Simulation summary

* a single Ti adatom on Ta(110) under 1.5% of biaxial compression: transition-state theory on r2SCAN+rVV10 (remark: not checked against measurements; functionals disagree on its spin) rate per path of hopping in the easiest direction (25 °C) 9.6e+09 s⁻¹, rate per path of hopping in the easiest direction (100 °C) 2.8e+10 s⁻¹, rate per path of hopping in the easiest direction (250 °C) 9.4e+10 s⁻¹
* single Zr atom adsorbed on Al(111): transition-state theory on RPBE with r2SCAN+rVV10's prefactor (remark: the same calculation in r2SCAN+rVV10 missed its lab check on barriers; only a scale, as the barrier is under 3 kT) rate per path of hopping in the easiest direction (100 °C) 9.9e+10 s⁻¹, rate per path of hopping in the easiest direction (250 °C) 2.2e+11 s⁻¹, rate per path of hopping in the easiest direction (400 °C) 3.4e+11 s⁻¹
* single Ni atom adsorbed on Cu(111) at a biaxial strain of −1.5%: transition-state theory on RPBE with r2SCAN+rVV10's prefactor (remark: not checked against measurements; functionals disagree on its spin; only a scale, as the barrier is under 3 kT) rate per path of hopping in the easiest direction (25 °C) 5.4e+11 s⁻¹, rate per path of hopping in the easiest direction (100 °C) 7.1e+11 s⁻¹, rate per path of hopping in the easiest direction (250 °C) 9.8e+11 s⁻¹, rate per path of hopping in the easiest direction (400 °C) 1.2e+12 s⁻¹
* single Pt atom adsorbed on Ag(111) at a biaxial strain of −1.5%: transition-state theory on PBEsol with r2SCAN+rVV10's prefactor (remark: not checked against measurements; only a scale, as the barrier is under 3 kT) rate per path of hopping in the easiest direction (25 °C) 2.6e+11 s⁻¹, rate per path of hopping in the easiest direction (100 °C) 3.8e+11 s⁻¹, rate per path of hopping in the easiest direction (250 °C) 6e+11 s⁻¹, rate per path of hopping in the easiest direction (400 °C) 7.6e+11 s⁻¹
* single Au adatom on 1.5% biaxially tensile-strained Ti(0001): transition-state theory on RPBE with PBEsol's prefactor (remark: not checked against measurements; only a scale, as the barrier is under 3 kT) rate per path of hopping in the easiest direction (250 °C) 1.5e+11 s⁻¹, rate per path of hopping in the easiest direction (400 °C) 2.5e+11 s⁻¹
* a single Zr adatom on Au(100): transition-state theory on r2SCAN+rVV10 (remark: this method missed its lab check on barriers; the adatom is metastable, as it's lower once it enters or rearranges the surface) rate per path of hopping in the easiest direction (25 °C) 6.3e-12 s⁻¹, rate per path of hopping in the easiest direction (100 °C) 3.8e-07 s⁻¹, rate per path of hopping in the easiest direction (250 °C) 0.11 s⁻¹, rate per path of hopping in the easiest direction (400 °C) 120 s⁻¹
* single C atom adsorbed on Ir(110): transition-state theory on RPBE with PBEsol's prefactor (remark: the same calculation in r2SCAN+rVV10 missed its lab check on barriers) rate per path of hopping in the easiest direction (25 °C) 0.013 s⁻¹, rate per path of hopping in the easiest direction (100 °C) 13 s⁻¹, rate per path of hopping in the easiest direction (250 °C) 36000 s⁻¹, rate per path of hopping in the easiest direction (400 °C) 2.9e+06 s⁻¹
* a single Ag adatom on Pt(111) under 3% of biaxial tension: transition-state theory on PBEsol (remark: not checked against measurements) rate per path of hopping in the easiest direction (25 °C) 4.3e+09 s⁻¹, rate per path of hopping in the easiest direction (100 °C) 1.4e+10 s⁻¹, rate per path of hopping in the easiest direction (250 °C) 5.7e+10 s⁻¹
* single Cu adatom on 1.5% biaxially tensile-strained Ni(111): transition-state theory on r2SCAN+rVV10 with RPBE's prefactor (remark: not checked against measurements; only a scale, as the barrier is under 3 kT) rate per path of hopping in the easiest direction (100 °C) 9.8e+10 s⁻¹, rate per path of hopping in the easiest direction (250 °C) 2.2e+11 s⁻¹, rate per path of hopping in the easiest direction (400 °C) 3.5e+11 s⁻¹
* single Ni atom adsorbed on Rh(111): transition-state theory on RPBE with PBEsol's prefactor (remark: the same calculation in r2SCAN+rVV10 missed its lab check on barriers) rate per path of hopping in the easiest direction (25 °C) 1.1e+10 s⁻¹, rate per path of hopping in the easiest direction (100 °C) 3.1e+10 s⁻¹, rate per path of hopping in the easiest direction (250 °C) 1.1e+11 s⁻¹
* single Ag adatom on 1.5% biaxially tensile-strained Mo(110): transition-state theory on r2SCAN+rVV10 (remark: not checked against measurements) rate per path of hopping in the easiest direction (25 °C) 3.9e+08 s⁻¹, rate per path of hopping in the easiest direction (100 °C) 1.7e+09 s⁻¹, rate per path of hopping in the easiest direction (250 °C) 9.3e+09 s⁻¹, rate per path of hopping in the easiest direction (400 °C) 2.4e+10 s⁻¹
* single Zn_ad on clean W2N(001) (β-Mo2N type, tetragonal): transition-state theory on rev-vdW-DF2 (remark: the same calculation in r2SCAN+rVV10 missed its lab check on barriers; a lower route may have been missed; the surface is metastable, as it has a lower form) rate per path of hopping in the easiest direction (25 °C) 2.8 s⁻¹, rate per path of hopping in the easiest direction (100 °C) 1100 s⁻¹, rate per path of hopping in the easiest direction (250 °C) 970000 s⁻¹, rate per path of hopping in the easiest direction (400 °C) 4.2e+07 s⁻¹